With WC, we obtain for tetragonal lead cadmium sulfide Pb4CdS5 in I4, No. 79 a m_h* (harmonic average over directions) of 0.369 m₀.